Simulation summary

Within PBEsol, SrMoW5S8 [P1] (under 10 GPa pressure) is found to have a volume of 16.7 Å³ per atom.